First-principles data

formula	space group	case	theory	result
Hg2SiO4	Fddd	-	G0W0 with spin-orbit coupling	computed band gap Eg 3.63 eV
Ag2Co2Te5Se	Pmmn	(101) facet	DFT-r2SCAN	electron work function 4.84 eV
KNa2PO4	I-42m	-	DFT-r2SCAN	compression modulus 53 GPa
Y3HfN4 (yttrium hafnium nitride)	R-3m	(01-15) facet	DFT-r2SCAN	electron work function 2.30 eV